monoclinic In$_{2}$Ga$_{2}$ZnCuO$_{8}$ (space group Pm, monoclinic)
functional: DFT-LDA
electronic DOS in a window of about ±0.4 eV centered on the Fermi energy: 0.179 states/eV per atom
spin polarization near the Fermi level: -69.12 %
max. atomic spin moment m$_{s}$: 0.578 Bohr magnetons

orthorhombic Y$_{2}$ScZn$_{6}$Al$_{6}$ (space group Fmmm, orthorhombic), under uniaxial strain of -2.4% in the [001] direction
functional: r2SCAN meta-GGA
electronic DOS in a window of about ±0.4 eV centered on the Fermi energy: 0.252 states/eV per atom
E$_{strain}$: 5.339 meV per atom
σ (uniaxial, tension positive): -4.116 GPa

cubic AuBiAs (space group P2$_{1}$3, cubic)
functional: DFT-LDA
electronic DOS in a window of about ±0.4 eV centered on the Fermi energy: 0.420 states/eV per atom

LaCuNb2O7Cl (space group P4/mmm)
functional: r2SCAN meta-GGA
electronic DOS in a window of about ±0.4 eV centered on the Fermi energy: 0.054 states/eV per atom
spin polarization near the Fermi level: -61.43 %
max. atomic spin moment m$_{s}$: 0.658 Bohr magnetons